tetragonal Ru4N3 [I4/mmm] / GGA-PBE / density of states within about 0.2 eV of the Fermi energy: 1.085 states/eV per atom
tetragonal LaAgV2O6 [P4/mmm], under 2 GPa pressure / GGA-PBE / density of states within about 0.2 eV of the Fermi energy: 0.268 states/eV per atom / largest atomic spin magnetic moment: 0.752 μB
monoclinic TiTaGeSi3 [C2], under 6 GPa pressure / GGA-PBEsol / density of states within about 0.2 eV of the Fermi energy: 0.247 states/eV per atom
PdAuAg6 [P4/mmm], -3% uniaxial strain along [001], other dimensions held / rVV10 / density of states within about 0.2 eV of the Fermi energy: 0.231 states/eV per atom
orthorhombic Zr3AlN [Cmcm], -1% isotropic strain within the (001) plane / GGA-PBEsol / density of states within about 0.2 eV of the Fermi energy: 0.605 states/eV per atom
monoclinic VTi3Si2Ge2 [Pm], -2.4% isotropic strain within the (010) plane / vdW-DF-cx / density of states within about 0.2 eV of the Fermi energy: 0.529 states/eV per atom / E_strained − E_unstrained: 13.86 meV per atom / mean in-plane stress σ∥ (positive = tensile): -6.439 GPa
orthorhombic La2Pd2GaAs [Imm2], in the La2Ni2GaAs lattice / optB88-vdW / density of states within about 0.2 eV of the Fermi energy: 0.529 states/eV per atom
Sr2VSnS6 [P-3m1] / GGA-PBE / density of states within about 0.2 eV of the Fermi energy: 0.337 states/eV per atom / spin polarization P close to the Fermi level: 94.66 % / largest atomic spin magnetic moment: 1.072 μB
tetragonal Cu2ZrPd [P4/mmm] / LDA / density of states within about 0.2 eV of the Fermi energy: 0.777 states/eV per atom / avg. Fermi velocity vF: 3.632 10⁵ m/s
hcp Ag [P63/mmc] / revPBE+D3(BJ) / density of states within about 0.2 eV of the Fermi energy: 0.276 states/eV per atom / avg. Fermi velocity vF: 13.50 10⁵ m/s
FeCoB2 [I-4m2], -0.75% biaxial strain in the (001) plane / GGA-PBE / density of states within about 0.2 eV of the Fermi energy: 0.504 states/eV per atom / spin polarization P close to the Fermi level: -48.14 % / largest atomic spin magnetic moment: 1.614 μB / E_strained − E_unstrained: 1.512 meV per atom / mean in-plane stress σ∥ (positive = tensile): -3.887 GPa
trigonal Ta2NbP3 [P-3m1] / LDA / density of states within about 0.2 eV of the Fermi energy: 0.651 states/eV per atom